First-principles data

r²SCAN predicts that Mg₃La₃Sc₃CdIn₂ (Imm2) has a mean nearest-neighbour (NN) distance of cadmium for a coordination number of 8 of 3.255 Å.

PBEsol predicts that TiSiO₄ (F4̄3m) (remark: without LO-TO splitting) has a highest optical phonon frequency at Γ of 1071 cm-1.

PBEsol gives ScAgTe₂ (P3m1) a formation enthalpy of -0.72 eV/atom.

SCAN+rVV10 gives ScSiTe3 (P-31m) an average volume per atom of 30.6 Å^3/atom.

GFN1-xTB (tight binding) predicts that Cu2HgBrCl2I (P1) (+1.6% biaxial strain in the (001) plane) (remark: without LO-TO splitting) has a highest optical phonon frequency at Γ of 241 cm-1.

MACE-MPA-0 (machine-learned potential) predicts that Ni₃PdTl₈ (Pm3̄m) has an average volume per atom of 23.6 Å^3/atom.

SevenNet-0 (machine-learned potential) predicts that Hf3TaNi2 (Fmm2) has a lowest zone-centre optic mode frequency (negative when imaginary) of 63.57 cm-1.

DSH predicts that HfO₂ (Pca2₁) (10 GPa) has a theoretical smallest valence-to-conduction band gap at the same k-point of 7.227 eV. Experimentally, HfO2 (phase not stated) at ambient pressure has a smallest direct gap of 5.9 eV.

SevenNet-l3i5 (machine-learned potential) gives Zn6TiO8 (Fm-3m) an average volume per atom of 10.8 Å^3/atom.

PBEsol gives AuIn (Pm-3m) an average volume per atom of 20.0 Å^3/atom.

PBEsol gives Tl₃VO₄ (Imm2) (ε_[100] = +0.75%, uniaxial) an energy relative to the unstrained structure of 0.162 meV atom⁻¹ and a uniaxial tensile stress (negative in compression) of 0.362 GPa.

r²SCAN gives Ni5Ag3 (Cmmm) a mass per unit volume of 9.851 g/cm³, a mean distance to the closest neighbouring atom of 2.589 Å, a lattice parameter along the a axis of 7.445 Å, a lattice parameter b of 7.579 Å, a lattice parameter c of 3.687 Å and an average distance from the Ni site to its 12 nearest neighbors of 2.634 Å.